Simulation summary

The band of the bend of CH bonded to two C and Hf (mixed with the C-C stretch of CH bonded to two C and Hf; the 3rd highest in wavenumber of 5 such; 6 modes per cell) at the reacting site after the step N-H* + Hf(MeCp)2Me(OMe) → N-Hf(MeCp)2(OMe)* + CH4 on β-phase Si3N4 (0001) surface with areal densities of 6.0 NH2/nm² and 6.0 NH/nm² (1.5 nm² cell) was studied in r2SCAN+rVV10 (remark: such values missed their lab check in r2SCAN+rVV10; the product may have lower forms), where its harmonic frequency ω of the band's lowest-frequency mode equals 1051 cm⁻¹, its harmonic vibrational frequency of the band's highest mode equals 1108 cm⁻¹, its harmonic wavenumber ν̃ probed by a surface-normal electric field equals 1084 cm⁻¹ and its harmonic vibrational frequency (E ∥ surface) equals 1079 cm⁻¹. The band of the O-H stretch of hydrogen-bonded OH bonded to two Al (2 modes per cell) at the reacting site before the step O-H* + HfI4 → O-HfI3* + HI on hydroxylated α-Al2O3(0001) (15.3 bridging OH/nm²) (1.4 nm² cell) was studied in r2SCAN+rVV10 (remark: such values missed their lab check in r2SCAN+rVV10), where its harmonic frequency ω of the band's lowest-frequency mode equals 3581 cm⁻¹ and its harmonic vibrational frequency of the band's highest mode equals 3586 cm⁻¹. The band of the umbrella of CH3 bonded to Al (2 modes per cell) at the reacting site after the step Si-H* + AlMe3 → Si-AlMe2* + CH4 on Si(100)-(2×1) with the dangling bond of each dimer atom saturated by H (1.2 nm² cell) was studied in r2SCAN+rVV10 (remark: the product may have lower forms), where its harmonic frequency ω of the band's lowest-frequency mode equals 1198 cm⁻¹ and its harmonic vibrational frequency of the band's highest mode equals 1203 cm⁻¹. Within r2SCAN+rVV10, the band of the rock of CH3 bonded to Si (the highest in wavenumber of 3 such; 3 modes per cell) at the reacting site after the step O-H* + SiMe3(NMe2) → O-SiMe3* + HNMe2 on Ge(100)-(2×1), with one OH and one H on each dimer, and every OH on the same side of the row (1.3 nm² cell) (remark: the product may have lower forms) is found to have a harmonic frequency ω of the band's lowest-frequency mode of 845 cm⁻¹, a harmonic vibrational frequency of the band's highest mode of 858 cm⁻¹, a harmonic wavenumber ν̃ probed by a surface-normal electric field of 850 cm⁻¹ and a harmonic vibrational frequency (E ∥ surface) of 855 cm⁻¹. The band of the rock of SiH3 bonded to Si (mixed with the motion of the slab's own bonds; 2 modes per cell) at the reacting site after the step SiH4(g) → SiH3* + H* (at the two atoms of one dimer (bare Si and bare Si)) on clean Si0.75Ge0.25(001)-2×1 (2.4 nm² cell) was studied in r2SCAN+rVV10 (remark: the product may have lower forms), where its harmonic frequency ω of the band's lowest-frequency mode equals 517 cm⁻¹ and its harmonic vibrational frequency of the band's highest mode equals 522 cm⁻¹. The band of the C-H stretch of CH bonded to two C and Hf (5 modes per cell) at the reacting site after the step O-H* + HfCp(NMe2)3 → O-Hf(C5H5)(NMe2)2* + HNMe2 on α-cristobalite SiO2(101) surface with 4.9 single silanol groups per nm² (1.6 nm² cell) was studied in r2SCAN+rVV10 (remark: such values missed their lab check in r2SCAN+rVV10; the product may have lower forms), where its harmonic frequency ω of the band's lowest-frequency mode equals 3202 cm⁻¹, its harmonic vibrational frequency of the band's highest mode equals 3233 cm⁻¹, its harmonic wavenumber ν̃ probed by a surface-normal electric field equals 3230 cm⁻¹ and its harmonic vibrational frequency (E ∥ surface) equals 3225 cm⁻¹. The band of the C-H stretch of CH bonded to two C (4 modes per cell) at the reacting site after the step aniline → NHPh* + H* (aniline dissociates at a bond to H) on pristine Cu(111) (0.9 nm² cell) was studied in r2SCAN+rVV10 (remark: such values missed their lab check in r2SCAN+rVV10; the product may have lower forms), where its harmonic frequency ω of the band's lowest-frequency mode equals 3137 cm⁻¹ and its harmonic vibrational frequency of the band's highest mode equals 3184 cm⁻¹. Within r2SCAN+rVV10, the band of the Hf-F stretch of F bonded to three Hf (mixed with the skeletal bend at Hf bonded to five F and four O; skeletal bend at Hf bonded to four F and three O; 5 modes per cell) on fluorinated monoclinic HfO2(-111), with 18.3 F per nm² (1.3 nm² cell) (remark: such values missed their lab check in r2SCAN+rVV10; less sure, as it couples to atoms that were held) is found to have a harmonic frequency ω of the band's lowest-frequency mode of 361 cm⁻¹ and a harmonic vibrational frequency of the band's highest mode of 384 cm⁻¹. The band of the bend of NH bonded to three Al (12 modes per cell) on AlN(10-10), with one NH2 on each top Al and one H on each top N (0.9 nm² cell) was studied in r2SCAN+rVV10, where its harmonic frequency ω of the band's lowest-frequency mode equals 938 cm⁻¹ and its harmonic vibrational frequency of the band's highest mode equals 1036 cm⁻¹. Within r2SCAN+rVV10, the band of the bend of CH bonded to three Si (2 modes per cell) at the reacting site after the step SiH4(g) → SiH3* + H* (at an atom of a step's edge and the lower terrace's nearest (bare Si and bare C); with very narrow terraces) on otherwise H-covered 4H-SiC(000-1) with bilayer steps (2.6 nm² cell) (remark: the product may have lower forms) is found to have a harmonic frequency ω of the band's lowest-frequency mode of 955 cm⁻¹ and a harmonic vibrational frequency of the band's highest mode of 962 cm⁻¹. The band of the antisymmetric deformation of NH3 bonded to Ga (mixed with the scissor of NH2 bonded to Ga; 6 modes per cell) on (3 NH2 + NH3)/GaN(0001) with one adsorbate atop every surface Ga (1.0 nm² cell) was studied in r2SCAN+rVV10 (remark: the slab has an unscreened polarization field), where its harmonic frequency ω of the band's lowest-frequency mode equals 1641 cm⁻¹, its harmonic vibrational frequency of the band's highest mode equals 1682 cm⁻¹, its harmonic wavenumber ν̃ probed by a surface-normal electric field equals 1661 cm⁻¹ and its harmonic vibrational frequency (E ∥ surface) equals 1671 cm⁻¹. Within r2SCAN+rVV10, the band of the C-H stretch of CH bonded to three C (mixed with the motion of the slab's own bonds; 16 modes per cell) on diamond(100)-(2×1), with one H on each dimer atom (1.0 nm² cell) is found to have a harmonic frequency ω of the band's lowest-frequency mode of 3009 cm⁻¹, a harmonic vibrational frequency of the band's highest mode of 3040 cm⁻¹, a harmonic wavenumber ν̃ probed by a surface-normal electric field of 3040 cm⁻¹ and a harmonic vibrational frequency (E ∥ surface) of 3013 cm⁻¹. The band of the antisymmetric C-H stretch of CH3 bonded to Si (6 modes per cell) at the reacting site after the step O-H* + SiMe3(NMe2) → O-SiMe3* + HNMe2 on hydroxylated monoclinic ZrO2(-111) (bridging OH density 4.5 nm⁻²) (1.3 nm² cell) was studied in r2SCAN+rVV10 (remark: such values missed their lab check in r2SCAN+rVV10; the product may have lower forms), where its harmonic frequency ω of the band's lowest-frequency mode equals 3075 cm⁻¹ and its harmonic vibrational frequency of the band's highest mode equals 3104 cm⁻¹. Within r2SCAN+rVV10, the band of the bend of AsH bonded to As and two Ga (the lower in wavenumber of 2 such; 4 modes per cell) on GaAs(100)-(2×2), ending in As dimers with one H each (1.3 nm² cell) is found to have a harmonic frequency ω of the band's lowest-frequency mode of 546 cm⁻¹ and a harmonic vibrational frequency of the band's highest mode of 554 cm⁻¹.